| Compound | Case | Theory | Remark | Core-level C 1s binding-energy shift (relative to C bonded to 3 H and C in gaseous Hguan, 1.52 Å from its heavy neighbour) [eV] | Initial-state part of the C 1s shift (relative to C bonded to 3 H and C in gaseous Hguan, 1.52 Å from its heavy neighbour) [eV] | Final-state (screening) part of the C 1s shift (relative to C bonded to 3 H and C in gaseous Hguan, 1.52 Å from its heavy neighbour) [eV] |
|---|---|---|---|---|---|---|
| α-cristobalite SiO2(101) with 4.9 single silanols per nm² | C atom (in C9H22N3, which has no bond to the surface; bonded to 3 H and C; one of 4 alike) of reacted N,N'-diisopropyl-N'',N''-dimethylguanidine (turned into C9H22N3 (with H from the slab, with no bond to the surface)), coverage 0.61 per nm² | r2SCAN ΔSCF on r2SCAN+rVV10 geometries | not checked against measurements; other products may be lower | 0.96 | 1.50 | -0.54 |